Calculations on the band of the Hf-N stretch of N bonded to two C and Hf (mixed with the skeletal bend at N bonded to two C and Hf; the lower in wavenumber of 2 such; one mode per cell) at the reacting site after the step O-H* + HfCp(NMe2)3 → O-Hf(C5H5)(NMe2)2* + HNMe2 on α-cristobalite SiO2(101) slab bearing 4.9 single silanols (≡Si-OH) per square nanometer of surface (1.6 nm² cell) with PBEsol (remark: not checked against measurements; the product may have lower forms) yield an infrared intensity (per cell, field normal to the surface) of 0.3 km/mol. With rev-vdW-DF2, we obtain for the band of the C-N stretch of N bonded to C and Mo (mixed with the rock of CH3 bonded to C; skeletal bend at C bonded to three C and N; the lower in wavenumber of 2 such; one mode per cell) at the reacting site after the step N-H* + Mo(NtBu)2(NMe2)2 → N-Mo(NtBu)2(NMe2)* + HNMe2 on (0001) surface of β-Si3N4 bearing 6.0 NH2 and 6.0 NH per square nanometer (1.5 nm² cell) (remark: not checked against measurements; the product may have lower forms) an infrared intensity (per cell, field normal to the surface) of 0.9 km/mol. Calculations on the band of the symmetric W-F stretch of F bonded to W (one mode per cell) at the reacting site after the step O-WF5* + H2O → O-WF4(OH)* + HF (earlier: WF6 binds at O-H and loses F as HF) on a-InGaZnO4 (6.9 OH/nm²) (1.2 nm² cell) with PBEsol (remark: not checked against measurements; one small patch, and a learned potential made the glass; the product may have lower forms; rough, from few k-points) yield an infrared intensity (per cell, summed over both in-plane directions) of 75 km/mol. Calculations on the band of the wag of CH2 bonded to C and three Ru (one mode per cell) at the reacting site after the step ZnEt2 → ZnEt* + Et* on bare Ru(0001) surface (1.0 nm² cell) with r²SCAN+rVV10 (remark: not checked against measurements; the product may have lower forms) yield an infrared intensity (per cell, field normal to the surface) of 0.4 km/mol. Calculations on the band of the antisymmetric deformation of SiH3 bonded to Si (4 modes per cell) at the reacting site after the step Si2H6(g) → SiH3* + SiH3* (at an adatom and the nearest rest atom (bare Si and bare Si)) on clean adatom-bearing Si(111)-2×2 (1.5 nm² cell) with r²SCAN+rVV10 (remark: not checked against measurements; the product may have lower forms) yield an infrared intensity (per cell, field normal to the surface) of 0.7 km/mol.